Sc4RuAg3(110) surface (P4/mmm), thickness t = 4.6 Å | r2SCAN | electronic DOS in a window of about ±0.2 eV centered on the Fermi energy 0.859 states/eV per atom